Computed values

When aragonite-type LaBO3 is calculated with DFT (r2SCAN), the net magnetic moment μ is 0.00 Bohr magnetons per atom.
We ran DFT (r2SCAN) on V5B6 (Cmmm) and found that its λ⟨ω²⟩ (r2SCAN, with any SOC correction) is 629 meV² and its logarithmic moment ω_log of the Eliashberg spectral function at the r2SCAN level, after any spin-orbit correction is 43.2 meV.
When the (210) surface of SrPtZn (Pnma) is calculated with DFT (r2SCAN), the work function φ is 2.84 eV.
When CaCuO2 (P4/mmm) (gap: HSE06, wavelength: 223, period: 100, width: 30, height: 150) is calculated with r2SCAN with the gap of HSE06, with independent particles, the film n at 223 nm is 1.82 and the imaginary refractive index k of the film at 223 nm is 0.66.
We ran r2SCAN+U on Ca2FeCrO5 (Pnma) and found that its maximum local magnetic moment is 3.69 μ_B, its magnetization is 0.00 T and its lowest energy among non-FM spin configurations, referenced to FM is -121 meV per magnetic atom.
We ran r2SCAN+rVV10 on Ba3Mo2O9 (R-3c) and found that its bulk modulus B is 85 GPa.
We ran Ziman's formula (on r2SCAN's electron-phonon coupling, with PBEsol's spin-orbit correction) on Th2Cu5Al5 (Pmmm) and found that its relative temperature coefficient of the electron-phonon resistivity, d(ln ρ)/dT, at 300 K is 0.362 % per K.
We ran DFT (r2SCAN) on ZnMnSi2O6 (C2/c) (remark: without LO-TO splitting) and found that its highest optical phonon frequency at Γ is 1054 1/cm.
When TiNi3Al2 (P-3m1) is calculated with DFT (r2SCAN), the London magnetic penetration depth of the defect-free crystal (r2SCAN plus any SOC correction) is 71 nm, the clean-limit coherence length (r2SCAN, with any SOC correction) is 631 nm, the λ⟨ω²⟩ (r2SCAN, with any SOC correction) is 151 meV² and the logarithmic average phonon frequency ω_log is 15.4 meV.
We ran hybrid DFT (HSE06) on Ti3GeO8 (I-42m) and found that its highest Γ-point phonon frequency without LO–TO splitting (HSE06) is 826 1/cm, its maximum IR mode intensity calculated with HSE06 is 4473 km/mol per formula unit, its HSE06 total integrated infrared absorption intensity per unit volume is 162.10 km/mol per Å³, its HSE06-calculated ratio of the strongest infrared line's strength to the summed strength of all lines is 24 % and its strongest IR-active phonon frequency from the HSE06 hybrid functional is 554 1/cm.
When TlZn3GaO6 (R3m) is calculated with DFT (r2SCAN), the a-axis lattice thermal conductivity at 300 K (r2SCAN, phonon BTE) is 19.71 W/m·K, the lattice thermal conductivity along the b axis at 300 K (BTE, r2SCAN) is 19.71 W/m·K, the phonon thermal conductivity along the c axis at 300 K from r2SCAN Boltzmann transport calculations is 9.97 W/m·K, the phonon MFP at 50% of cumulative κL at 300 K from the Boltzmann transport equation with r2SCAN is 96.3 nm, the isotopically pure average lattice thermal conductivity at 300 K (r2SCAN, BTE) is 16.85 W/m·K and the four-phonon (4ph) share of scattering among the phonons responsible for heat transport at 300 K from the Peierls–Boltzmann equation in r2SCAN is 8.0 %.
When Cu2CdGeTeS3 (Cm) is calculated with DFT (r2SCAN), the r2SCAN-BTE phonon thermal conductivity at 300 K, maximised over all directions is 3.93 W/m·K.